Calculated properties

Mn2CoPd (space group P4/mmm); r2SCAN meta-GGA; free-carrier plasma energy without interband screening 5.31 eV; smallest principal Drude plasma energy ħω_p 4.48 eV; −ε_1/ε_2 at 633 nm 0.01; absorptance averaged over the solar spectrum in the opaque limit 43 %; luminous transmittance T_lum for a 10 nm thin film 31 %; hyperbolic window width 0.00 eV